[harmonic transition-state theory on optB88-vdW//rev-vdW-DF2] the reaction CH3CCHC(CH2)O* → CH3CCHCCH2* + O* on Ni/Si-terminated NiSi(111) (remark: the same calculation in rev-vdW-DF2 missed its lab check on barriers): log10 k_fwd (s⁻¹) at 200 °C = 3.1, log10 k_fwd (s⁻¹) at 300 °C = 5.0, log10 k_fwd (s⁻¹) at 400 °C = 6.3, base-10 logarithm of the per-site reverse rate constant in s⁻¹ at 300 °C and unit coverages = -7.3
[harmonic transition-state theory on optB88-vdW//rev-vdW-DF2] surface reaction COOH_ads → CO2_ads + H_ads on RhAl(110), Al/Rh termination (remark: the same calculation in rev-vdW-DF2 missed its lab check on barriers): log10 k_fwd (s⁻¹) at 200 °C = 3.5, log10 k_fwd (s⁻¹) at 300 °C = 5.2, log10 k_fwd (s⁻¹) at 400 °C = 6.4, base-10 logarithm of the per-site reverse rate constant in s⁻¹ at 300 °C and unit coverages = 3.0